DFT results

silanol-terminated alpha-cristobalite SiO₂ (101) surface, 4.9 OH nm⁻², all single silanols, etch step (*O)2SiF2 + H(g) → (*O)SiHF2 + *O• (H• breaking the Si-O back bond, from the Si side; once the site has reacted with 1 HF), periodic surface cell, 1.63 nm² in area by r2SCAN+rVV10 => length of the new Si-H bond in the product 1.46 Å
(100) surface of Si₀.₅Ge₀.₅ in the 2×1 reconstruction with one H at each end of every dimer, etch step (*Si)Si(OH)3 + H2O(g) → *SiH + Si(OH)4(g) (H2O breaking the last Si-Si back bond; once the site has reacted with 2 H2O), on the Si atom starting with three Si–O bonds (1.63, 1.64, 1.65 Å) and one Si–Si bond (2.36 Å), rupture of the 2.36 Å bond, 1.22 nm² per cell by r2SCAN+rVV10 (remark: may include the relief of strain in an etched pit; one random arrangement of the alloy) => length of the new Si-H bond in the product 1.49 Å
dimer-reconstructed Si(100)-(2×1) surface with each dimer atom capped by one H, etch step (*Si)Si(OH)3 + H2O(g) → *SiH + Si(OH)4(g) (H2O breaking the last Si-Si back bond; once the site has reacted with 2 H2O), periodic surface cell, 1.18 nm² in area by r2SCAN+rVV10 => length of the new Si-H bond in the product 1.48 Å
β-Si₃N₄(0001) surface with 6.0 NH₂ and 6.0 NH groups per nm², etch step (*N)2SiF2 + H(g) → (*N)SiHF2 + *N• (H• breaking the Si-N back bond, from the Si side; once the site has reacted with 1 HF; the site also has a dative bond to *NH2), periodic surface cell, 1.50 nm² in area by r2SCAN+rVV10 => length of the new Si-H bond in the product 1.49 Å